Formula  Space group  System  Theory  Remark  Result  expt.
A15 BiNb₃  -  -  anisotropic Eliashberg theory in PBEsol  -  Tc (aniso. Eliashberg) 0.4 K  superconducting temperature 4.5 K (A15 (Cr3Si type))
GaTeCl  Pnnm, no. 58  -  r²SCAN+rVV10  -  heavier-carrier mean m* 0.47 m_e  -
CdAu₂Sm₂  P4/mbm, no. 127  -  r2SCAN meta-GGA  -  ρ 10.98 g cm⁻³; formation energy with respect to competing phases 2 meV atom⁻¹; density of states at the Fermi level 0.75 per eV per atom  -
RhSbAs  P2₁/c, no. 14  gap: own, wavelength: 589, thickness: 500  r²SCAN with independent particles and r²SCAN's gap, where absorption reaches 1 per μm  by direct transitions alone, 0.14 eV above the indirect gap  photon energy at which the absorption coefficient reaches 1 μm⁻¹ 0.55 eV  -
Li2GeMoO6  R3  -  at 0 K, r²SCAN  -  largest clamped electro-optic coefficient 5.61 pm/V; clamped n³r along the optimal direction 58.4 pm/V; max. n³r^S/ε (ε parallel to the field) 3.78 pm/V  -
Al₃AgCa₂  R3̄m, no. 166  -  r2SCAN meta-GGA  -  ω_log 21.2 meV; r2SCAN London penetration depth λL in the clean limit 46 nm; coherence length ξ of the defect-free superconductor calculated with the r2SCAN functional 2479 nm; electron–phonon coupling constant times mean square phonon energy in r2SCAN 220 meV²  -
Ac4Ge3  I-43d  -  r2SCAN meta-GGA  -  total magnetic moment per atom 0.00 μ_B/atom  -
SnBaF₆  R3̄, no. 148  -  HSE06 hybrid DFT  -  calculated direct gap Eg^dir 7.85 eV  -
BaPbW2O8  I-4  -  r2SCAN meta-GGA  -  mean sound velocity (Debye average) 1.87 km s⁻¹; max. P-wave velocity VP over all directions 4.21 km s⁻¹; lowest elastic wave velocity along any direction 0.88 km s⁻¹; Zac (polycrystalline) 26.5 MRayl; Cahill–Watson–Pohl κL,min at T = 300 K 0.58 W/mK  -
Ti₆C₃O₄  C2/m, no. 12  -  r²SCAN+rVV10  -  volume 10.2 Å³/atom  -
Ti3Re3BeSi2  P-62m  -  PBEsol with the coupling to phonons  -  Sommerfeld coefficient 16.06 mJ/(mol K²)  -
srilankite Ti₂ZrO₆  -  -  r²SCAN, of the electrons alone, at long wavelengths  -  real part of the refractive index 2.432; optical birefringence 0.198  -
InCdCu₄  F4̄3m, no. 216  -  r2SCAN meta-GGA  -  formation enthalpy -0.02 eV/atom  -
Al₃Ta₂Zr₃B  P6₃/mcm, no. 193  -  a learned potential, quasi-harmonic to first order, on a structure that the potential relaxed and DFT didn't  -  thermal expansion coefficient along the c axis at 300 K from a machine-learned potential 6.7 10⁻⁶/K  -
6R-PbI₂  -  carriers: holes  PBEsol, with HSE06's band energies  -  mobility of holes along the most favourable axis, computed using full matrix elements 25 cm2/V·s; mobility of holes parallel to the basal plane 21 cm2/V·s; μp ∥ c (uniaxial crystal) 25 cm2/V·s; μ(m*_DOS/m0)^(3/2) for holes 11 cm2/V·s; hole momentum relaxation time 9 fs; abs(S) at nh = 10¹⁸ cm⁻³ (same model) 420 μV/K  -
ScCuTe₂  R3m, no. 160  -  HSE06 hybrid DFT  -  calculated direct gap Eg^dir 1.55 eV; ρ 5.67 g cm⁻³  -
Cu2IrCl6  R-3  -  r²SCAN, from the optical spectrum  -  intraband plasma frequency 1.34 eV  -
Pt₃Pd  Pm3̄m, no. 221  -  r2SCAN meta-GGA  -  total magnetic moment per atom 0.30 μ_B/atom  -
BaV₃O₁₂AsTe  P6₃, no. 173  -  DFT (PBEsol)  -  formation enthalpy -2.12 eV/atom  -
VAgCaO₄  Cmcm, no. 63  -  r2SCAN meta-GGA  -  total magnetic moment per atom 0.00 μ_B/atom  -
La2Th  P-3m1  -  DFT-LDA  -  μs (repulsion due to spin fluctuations) 0.30  -
Y3Zr2In3  P63/mcm  -  r2SCAN meta-GGA  -  total magnetic moment per atom 0.42 μ_B/atom  -
SnSrAs  P4/nmm, no. 129  -  r2SCAN meta-GGA  -  formation enthalpy -0.89 eV/atom  -
VLi₂O₃  Imm2, no. 44  -  r²SCAN+U  -  calculated electronic band gap 1.38 eV  -